Relaxed structures from a DFT study of Al(iPr-amd) adsorbed on Al-terminated NiAl(100)

They can include metastable forms and reference structures, such as a clean host or a free molecule. Learned potentials proposed many of the starting structures, and made any amorphous part.

A slab (Al73C8H17N2Ni54), relaxed in rev-vdW-DF2 with the first 72 atoms held:
154
Lattice="12.2214 0 0 0 12.2214 0 0 0 27.5" pbc="T T F"
Al 2.037 0 6
Al 6.111 0 6
Al 10.184 0 6
Al 0 2.037 6
Al 4.074 2.037 6
Al 8.148 2.037 6
Al 2.037 4.074 6
Al 6.111 4.074 6
Al 10.184 4.074 6
Al 0 6.111 6
Al 4.074 6.111 6
Al 8.148 6.111 6
Al 2.037 8.148 6
Al 6.111 8.148 6
Al 10.184 8.148 6
Al 0 10.184 6
Al 4.074 10.184 6
Al 8.148 10.184 6
Ni 0 0 7.44
Ni 4.074 0 7.44
Ni 8.148 0 7.44
Ni 2.037 2.037 7.44
Ni 6.111 2.037 7.44
Ni 10.184 2.037 7.44
Ni 0 4.074 7.44
Ni 4.074 4.074 7.44
Ni 8.148 4.074 7.44
Ni 2.037 6.111 7.44
Ni 6.111 6.111 7.44
Ni 10.184 6.111 7.44
Ni 0 8.148 7.44
Ni 4.074 8.148 7.44
Ni 8.148 8.148 7.44
Ni 2.037 10.184 7.44
Ni 6.111 10.184 7.44
Ni 10.184 10.184 7.44
Al 2.037 0 8.881
Al 6.111 0 8.881
Al 10.184 0 8.881
Al 0 2.037 8.881
Al 4.074 2.037 8.881
Al 8.148 2.037 8.881
Al 2.037 4.074 8.881
Al 6.111 4.074 8.881
Al 10.184 4.074 8.881
Al 0 6.111 8.881
Al 4.074 6.111 8.881
Al 8.148 6.111 8.881
Al 2.037 8.148 8.881
Al 6.111 8.148 8.881
Al 10.184 8.148 8.881
Al 0 10.184 8.881
Al 4.074 10.184 8.881
Al 8.148 10.184 8.881
Ni 0 0 10.321
Ni 4.074 0 10.321
Ni 8.148 0 10.321
Ni 2.037 2.037 10.321
Ni 6.111 2.037 10.321
Ni 10.184 2.037 10.321
Ni 0 4.074 10.321
Ni 4.074 4.074 10.321
Ni 8.148 4.074 10.321
Ni 2.037 6.111 10.321
Ni 6.111 6.111 10.321
Ni 10.184 6.111 10.321
Ni 0 8.148 10.321
Ni 4.074 8.148 10.321
Ni 8.148 8.148 10.321
Ni 2.037 10.184 10.321
Ni 6.111 10.184 10.321
Ni 10.184 10.184 10.321
Al 6.131 8.134 11.746
Al 8.17 10.165 11.745
Al 6.099 0.004 11.757
Al 4.074 2.045 11.758
Al 8.125 2.025 11.774
Al 12.182 2.036 11.769
Al 2.027 4.109 11.771
Al 6.085 4.067 11.778
Al 10.167 4.061 11.792
Al 0.016 6.117 11.79
Al 4.085 6.104 11.773
Al 8.16 6.108 11.766
Al 10.199 8.137 11.772
Al 2.054 8.185 11.793
Al 0.025 10.203 11.811
Al 4.057 10.195 11.769
Al 2.025 12.205 11.774
Al 10.206 12.202 11.784
Ni 2.001 2.059 13.069
Ni 4.049 0.037 13.247
Ni 8.075 4.064 13.205
Ni 6.141 6.12 13.219
Ni 10.22 6.09 13.233
Ni 4.143 8.146 13.201
Ni 8.168 8.142 13.242
Ni 0.029 8.158 13.235
Ni 6.156 10.149 13.155
Ni 10.181 10.139 13.241
Ni 8.141 12.171 13.171
Ni 6.047 2.027 13.295
Ni 10.151 1.984 13.258
Ni 4.038 4.057 13.303
Ni 12.179 4.089 13.269
Ni 2.09 6.141 13.267
Ni 0.038 0.042 13.392
Ni 2.045 10.332 13.45
Al 8.088 1.974 14.607
Al 2.016 4.024 14.625
Al 4.114 6.133 14.63
Al 8.166 6.11 14.612
Al 6.142 8.149 14.63
Al 10.205 8.1 14.634
Al 2.11 8.2 14.611
Al 4.165 10.193 14.551
Al 8.145 10.173 14.628
Al 6.123 12.166 14.564
Al 10.129 12.184 14.625
Al 2.09 0.242 14.71
Al 4.028 2.042 14.655
Al 12.171 2.084 14.657
Al 9.98 4.023 14.662
Al 6.099 4.096 14.651
Al 0.095 6.202 14.697
Al 12.186 10.167 14.659
N 2.83 1.554 16.201
Al 11.804 4.334 16.32
C 1.985 2.826 16.411
N 0.5 2.568 16.524
H 4.182 11.234 16.954
H 0.189 12.075 16.991
H 5.521 1.037 17.126
H 3.539 4.094 17.245
H 2.41 11.232 17.183
H 10.952 1.928 17.34
C 3.374 0.972 17.494
C 2.541 3.72 17.525
C 3.355 11.665 17.545
H 1.897 4.61 17.634
C 12.007 1.889 17.682
C 4.785 1.458 17.834
H 4.881 2.551 17.803
C 0.102 0.418 17.932
H 2.697 1.319 18.288
H 1.02 0.282 18.518
H 2.626 3.255 18.521
H 11.498 12.188 18.504
H 3.499 11.328 18.584
H 5.069 1.117 18.842
H 11.845 3.744 18.855
C 12.072 2.672 18.997
H 0.835 2.595 19.477
H 11.321 2.272 19.695

A slab (Al73C8H17N2Ni54), relaxed in rev-vdW-DF2 with the first 72 atoms held:
154
Lattice="12.2214 0 0 0 12.2214 0 0 0 27.5" pbc="T T F"
Al 2.037 0 6
Al 6.111 0 6
Al 10.184 0 6
Al 0 2.037 6
Al 4.074 2.037 6
Al 8.148 2.037 6
Al 2.037 4.074 6
Al 6.111 4.074 6
Al 10.184 4.074 6
Al 0 6.111 6
Al 4.074 6.111 6
Al 8.148 6.111 6
Al 2.037 8.148 6
Al 6.111 8.148 6
Al 10.184 8.148 6
Al 0 10.184 6
Al 4.074 10.184 6
Al 8.148 10.184 6
Ni 0 0 7.44
Ni 4.074 0 7.44
Ni 8.148 0 7.44
Ni 2.037 2.037 7.44
Ni 6.111 2.037 7.44
Ni 10.184 2.037 7.44
Ni 0 4.074 7.44
Ni 4.074 4.074 7.44
Ni 8.148 4.074 7.44
Ni 2.037 6.111 7.44
Ni 6.111 6.111 7.44
Ni 10.184 6.111 7.44
Ni 0 8.148 7.44
Ni 4.074 8.148 7.44
Ni 8.148 8.148 7.44
Ni 2.037 10.184 7.44
Ni 6.111 10.184 7.44
Ni 10.184 10.184 7.44
Al 2.037 0 8.881
Al 6.111 0 8.881
Al 10.184 0 8.881
Al 0 2.037 8.881
Al 4.074 2.037 8.881
Al 8.148 2.037 8.881
Al 2.037 4.074 8.881
Al 6.111 4.074 8.881
Al 10.184 4.074 8.881
Al 0 6.111 8.881
Al 4.074 6.111 8.881
Al 8.148 6.111 8.881
Al 2.037 8.148 8.881
Al 6.111 8.148 8.881
Al 10.184 8.148 8.881
Al 0 10.184 8.881
Al 4.074 10.184 8.881
Al 8.148 10.184 8.881
Ni 0 0 10.321
Ni 4.074 0 10.321
Ni 8.148 0 10.321
Ni 2.037 2.037 10.321
Ni 6.111 2.037 10.321
Ni 10.184 2.037 10.321
Ni 0 4.074 10.321
Ni 4.074 4.074 10.321
Ni 8.148 4.074 10.321
Ni 2.037 6.111 10.321
Ni 6.111 6.111 10.321
Ni 10.184 6.111 10.321
Ni 0 8.148 10.321
Ni 4.074 8.148 10.321
Ni 8.148 8.148 10.321
Ni 2.037 10.184 10.321
Ni 6.111 10.184 10.321
Ni 10.184 10.184 10.321
Al 6.093 4.052 11.746
Al 4.059 6.091 11.745
Al 10.184 0.04 11.773
Al 4.055 2.018 11.769
Al 8.129 2.018 11.776
Al 12.207 2.052 11.793
Al 2.034 4.059 11.763
Al 10.171 4.093 11.774
Al 8.149 6.123 11.756
Al 12.215 6.133 11.777
Al 2.034 8.139 11.774
Al 10.193 8.149 11.753
Al 6.123 8.166 11.772
Al 0.037 10.196 11.769
Al 4.112 10.17 11.796
Al 8.132 10.199 11.774
Al 2.045 12.205 11.796
Al 6.131 12.194 11.819
Ni 6.073 6.068 13.147
Ni 10.206 10.22 13.066
Ni 2.01 2.002 13.241
Ni 6.04 2.038 13.224
Ni 4.06 4.053 13.233
Ni 8.096 4.093 13.198
Ni 12.22 4.136 13.197
Ni 2.05 6.071 13.222
Ni 4.083 8.078 13.203
Ni 8.188 8.179 13.243
Ni 0.016 0.047 13.276
Ni 10.129 2.062 13.275
Ni 10.166 6.176 13.28
Ni 12.204 8.179 13.29
Ni 2.075 10.14 13.278
Ni 4.085 12.194 13.258
Ni 6.263 10.171 13.444
Ni 8.211 12.17 13.415
Al 4.024 2.019 14.641
Al 8.078 2.084 14.559
Al 2.032 4.053 14.617
Al 6.081 4.077 14.626
Al 10.14 4.142 14.593
Al 0.017 6.119 14.643
Al 4.079 6.078 14.63
Al 8.086 6.113 14.569
Al 2.062 8.102 14.613
Al 6.127 8.054 14.571
Al 10.194 8.185 14.646
Al 4.133 10.109 14.613
Al 12.18 10.208 14.599
Al 6.108 0.03 14.674
Al 10.252 0.039 14.69
Al 12.17 2.226 14.674
Al 8.394 10.129 14.719
Al 2.114 12.135 14.719
N 9.723 9.383 16.193
Al 0.258 0.43 16.392
C 11.014 10.191 16.38
N 10.745 11.668 16.587
H 8.929 1.537 16.773
H 7.065 8.388 17.003
H 0.086 8.577 17.03
H 8.937 6.748 17.121
H 7.324 10.122 17.338
C 11.945 9.545 17.417
C 9.138 8.885 17.506
C 7.63 9.102 17.626
H 0.615 10.18 17.56
C 9.505 1.329 17.691
H 10.377 2.002 17.695
H 10.554 7.217 17.695
C 9.48 7.425 17.803
H 8.986 11.483 17.754
C 9.912 12.083 17.779
H 9.595 9.496 18.295
H 11.519 9.347 18.412
H 8.856 1.589 18.54
H 7.312 8.94 18.669
H 9.179 7.165 18.831
H 11.589 0.184 19.135
C 10.618 11.879 19.127
H 10.803 10.831 19.38
H 10.003 0.092 19.929

A slab (Al73C8H17N2Ni54), relaxed in rev-vdW-DF2 with the first 72 atoms held:
154
Lattice="12.2214 0 0 0 12.2214 0 0 0 27.5" pbc="T T F"
Al 2.037 0 6
Al 6.111 0 6
Al 10.184 0 6
Al 0 2.037 6
Al 4.074 2.037 6
Al 8.148 2.037 6
Al 2.037 4.074 6
Al 6.111 4.074 6
Al 10.184 4.074 6
Al 0 6.111 6
Al 4.074 6.111 6
Al 8.148 6.111 6
Al 2.037 8.148 6
Al 6.111 8.148 6
Al 10.184 8.148 6
Al 0 10.184 6
Al 4.074 10.184 6
Al 8.148 10.184 6
Ni 0 0 7.44
Ni 4.074 0 7.44
Ni 8.148 0 7.44
Ni 2.037 2.037 7.44
Ni 6.111 2.037 7.44
Ni 10.184 2.037 7.44
Ni 0 4.074 7.44
Ni 4.074 4.074 7.44
Ni 8.148 4.074 7.44
Ni 2.037 6.111 7.44
Ni 6.111 6.111 7.44
Ni 10.184 6.111 7.44
Ni 0 8.148 7.44
Ni 4.074 8.148 7.44
Ni 8.148 8.148 7.44
Ni 2.037 10.184 7.44
Ni 6.111 10.184 7.44
Ni 10.184 10.184 7.44
Al 2.037 0 8.881
Al 6.111 0 8.881
Al 10.184 0 8.881
Al 0 2.037 8.881
Al 4.074 2.037 8.881
Al 8.148 2.037 8.881
Al 2.037 4.074 8.881
Al 6.111 4.074 8.881
Al 10.184 4.074 8.881
Al 0 6.111 8.881
Al 4.074 6.111 8.881
Al 8.148 6.111 8.881
Al 2.037 8.148 8.881
Al 6.111 8.148 8.881
Al 10.184 8.148 8.881
Al 0 10.184 8.881
Al 4.074 10.184 8.881
Al 8.148 10.184 8.881
Ni 0 0 10.321
Ni 4.074 0 10.321
Ni 8.148 0 10.321
Ni 2.037 2.037 10.321
Ni 6.111 2.037 10.321
Ni 10.184 2.037 10.321
Ni 0 4.074 10.321
Ni 4.074 4.074 10.321
Ni 8.148 4.074 10.321
Ni 2.037 6.111 10.321
Ni 6.111 6.111 10.321
Ni 10.184 6.111 10.321
Ni 0 8.148 10.321
Ni 4.074 8.148 10.321
Ni 8.148 8.148 10.321
Ni 2.037 10.184 10.321
Ni 6.111 10.184 10.321
Ni 10.184 10.184 10.321
Al 2.024 0.01 11.749
Al 2.025 4.063 11.749
Al 0.004 2.037 11.758
Al 4.073 2.037 11.764
Al 8.143 2.037 11.806
Al 6.123 4.079 11.78
Al 10.165 4.077 11.788
Al 4.09 6.115 11.774
Al 8.145 6.098 11.792
Al 12.205 6.101 11.77
Al 2.065 8.148 11.761
Al 6.113 8.148 11.786
Al 10.194 8.148 11.772
Al 4.09 10.18 11.774
Al 8.145 10.197 11.792
Al 12.205 10.194 11.77
Al 6.123 12.216 11.78
Al 10.165 12.218 11.788
Ni 0.019 0.026 13.214
Ni 4.016 0.017 13.171
Ni 10.203 2.037 13.182
Ni 0.019 4.047 13.213
Ni 4.017 4.057 13.171
Ni 2.039 6.09 13.195
Ni 0.088 8.147 13.202
Ni 8.159 8.148 13.249
Ni 2.039 10.205 13.195
Ni 2.018 2.037 13.282
Ni 6.12 2.037 13.255
Ni 6.154 6.136 13.297
Ni 10.129 6.077 13.292
Ni 4.076 8.148 13.282
Ni 6.154 10.159 13.298
Ni 10.129 10.219 13.291
Ni 8.132 4.13 13.413
Ni 8.131 12.165 13.414
Al 10.346 8.148 14.516
Al 6.014 0 14.566
Al 10.231 0.025 14.642
Al 4.062 2.037 14.628
Al 8.183 2.037 14.639
Al 12.196 2.037 14.649
Al 10.231 4.048 14.641
Al 2.038 4.085 14.633
Al 6.014 4.074 14.566
Al 0.02 6.083 14.592
Al 4.052 6.075 14.599
Al 2.046 8.148 14.639
Al 0.02 10.211 14.592
Al 4.052 10.22 14.6
Al 2.038 12.21 14.633
Al 6.067 8.148 14.663
Al 8.108 6.193 14.795
Al 8.108 10.102 14.796
C 6.83 8.147 16.579
N 7.787 6.917 16.686
Al 9.305 8.148 16.728
N 7.786 9.377 16.687
H 6.933 4.153 17.111
H 6.941 12.143 17.113
H 9.363 4.747 17.342
H 9.369 11.538 17.353
H 5.641 5.32 17.496
H 5.067 7.271 17.451
H 5.072 9.026 17.457
H 5.643 10.981 17.489
C 5.713 8.146 17.609
C 6.621 4.943 17.818
C 6.622 11.354 17.816
C 7.689 6.033 17.901
C 7.686 10.26 17.903
C 9.045 5.383 18.185
C 9.043 10.903 18.195
H 9.839 6.132 18.357
H 9.832 10.152 18.372
H 6.033 8.141 18.666
H 6.497 4.463 18.802
H 7.449 6.685 18.759
H 7.439 9.608 18.759
H 6.495 11.833 18.8
H 8.981 4.747 19.08
H 8.977 11.541 19.089

A slab (Al73C8H17N2Ni54), relaxed in rev-vdW-DF2 with the first 72 atoms held:
154
Lattice="12.2214 0 0 0 12.2214 0 0 0 27.5" pbc="T T F"
Al 2.037 0 6
Al 6.111 0 6
Al 10.184 0 6
Al 0 2.037 6
Al 4.074 2.037 6
Al 8.148 2.037 6
Al 2.037 4.074 6
Al 6.111 4.074 6
Al 10.184 4.074 6
Al 0 6.111 6
Al 4.074 6.111 6
Al 8.148 6.111 6
Al 2.037 8.148 6
Al 6.111 8.148 6
Al 10.184 8.148 6
Al 0 10.184 6
Al 4.074 10.184 6
Al 8.148 10.184 6
Ni 0 0 7.44
Ni 4.074 0 7.44
Ni 8.148 0 7.44
Ni 2.037 2.037 7.44
Ni 6.111 2.037 7.44
Ni 10.184 2.037 7.44
Ni 0 4.074 7.44
Ni 4.074 4.074 7.44
Ni 8.148 4.074 7.44
Ni 2.037 6.111 7.44
Ni 6.111 6.111 7.44
Ni 10.184 6.111 7.44
Ni 0 8.148 7.44
Ni 4.074 8.148 7.44
Ni 8.148 8.148 7.44
Ni 2.037 10.184 7.44
Ni 6.111 10.184 7.44
Ni 10.184 10.184 7.44
Al 2.037 0 8.881
Al 6.111 0 8.881
Al 10.184 0 8.881
Al 0 2.037 8.881
Al 4.074 2.037 8.881
Al 8.148 2.037 8.881
Al 2.037 4.074 8.881
Al 6.111 4.074 8.881
Al 10.184 4.074 8.881
Al 0 6.111 8.881
Al 4.074 6.111 8.881
Al 8.148 6.111 8.881
Al 2.037 8.148 8.881
Al 6.111 8.148 8.881
Al 10.184 8.148 8.881
Al 0 10.184 8.881
Al 4.074 10.184 8.881
Al 8.148 10.184 8.881
Ni 0 0 10.321
Ni 4.074 0 10.321
Ni 8.148 0 10.321
Ni 2.037 2.037 10.321
Ni 6.111 2.037 10.321
Ni 10.184 2.037 10.321
Ni 0 4.074 10.321
Ni 4.074 4.074 10.321
Ni 8.148 4.074 10.321
Ni 2.037 6.111 10.321
Ni 6.111 6.111 10.321
Ni 10.184 6.111 10.321
Ni 0 8.148 10.321
Ni 4.074 8.148 10.321
Ni 8.148 8.148 10.321
Ni 2.037 10.184 10.321
Ni 6.111 10.184 10.321
Ni 10.184 10.184 10.321
Al 8.166 2.04 11.743
Al 2.025 0.01 11.779
Al 10.196 0.009 11.761
Al 0.002 2.032 11.78
Al 4.064 2.037 11.766
Al 2.048 4.076 11.795
Al 6.115 4.091 11.761
Al 10.196 4.064 11.764
Al 0.012 6.114 11.768
Al 4.089 6.108 11.786
Al 8.129 6.13 11.794
Al 2.057 8.151 11.795
Al 6.121 8.152 11.809
Al 10.151 8.153 11.782
Al 4.082 10.171 11.786
Al 8.118 10.159 11.786
Al 12.21 10.199 11.763
Al 6.101 12.177 11.761
Ni 6.136 2.002 13.132
Ni 4.062 0.003 13.217
Ni 8.148 0.022 13.158
Ni 0.009 4.085 13.211
Ni 8.185 4.051 13.197
Ni 10.175 6.106 13.176
Ni 0.003 8.149 13.204
Ni 1.986 10.202 13.211
Ni 10.168 10.21 13.178
Ni 12.208 0.019 13.297
Ni 2.031 2.047 13.272
Ni 10.185 2.023 13.256
Ni 4.087 4.061 13.263
Ni 2.055 6.129 13.255
Ni 6.122 6.147 13.349
Ni 4.122 8.111 13.294
Ni 8.071 8.145 13.436
Ni 6.093 10.114 13.42
Al 6.163 4 14.53
Al 6.118 0.035 14.576
Al 4.11 2.018 14.615
Al 8.138 2.018 14.619
Al 10.197 4.068 14.637
Al 12.125 6.115 14.634
Al 10.204 8.165 14.6
Al 3.989 10.203 14.585
Al 12.175 10.175 14.629
Al 8.189 10.265 14.593
Al 10.153 12.215 14.644
Al 2.035 0.004 14.651
Al 12.21 2.072 14.651
Al 2.006 4.051 14.701
Al 8.207 6.046 14.654
Al 4.12 6.051 14.66
Al 2.016 8.225 14.685
Al 6.037 8.108 14.866
Al 1.941 6.182 16.282
H 4.284 4.102 16.673
N 4 6.156 16.682
N 5.521 7.999 16.882
H 8.128 9.148 16.918
H 6.19 10.85 16.964
H 6.528 5.232 17.125
C 4.508 7.295 17.35
C 4.389 4.882 17.451
C 7.702 8.72 17.839
C 5.76 10.348 17.843
H 4.666 10.463 17.79
C 5.842 4.902 17.922
H 7.998 7.661 17.881
C 6.186 8.884 17.905
H 6.14 3.884 18.216
H 2.395 4.521 18.285
C 3.454 4.481 18.592
H 2.827 7.205 18.678
C 3.838 7.632 18.665
H 8.158 9.251 18.689
H 6.122 10.873 18.74
H 5.987 5.558 18.796
H 3.747 8.717 18.805
H 3.668 3.433 18.856
H 5.894 8.494 18.889
H 3.589 5.087 19.498
H 4.383 7.222 19.531
